Computed values

Formula, Space group, Theory, Result
ordered Ba0.5Ca0.5Al2O4, #44, r2SCAN, energy separation between the two highest valence bands 0.04 eV
Pd12ZnAl3, P4/mmm, r2SCAN, reflectivity (450 nm) 61 %; reflectivity (550 nm) 66 %; reflectivity (633 nm) 62 %; reflectivity (650 nm) 60 %
AgAu2RbS2, #12, r2SCAN+rVV10, S 3p orbital occupancy per atom 4.8; occupied S 3p band center relative to the valence band maximum -3.50 eV
AuPd8V2, #12, r2SCAN, magnetic moment per atom 0.00 μ_B/atom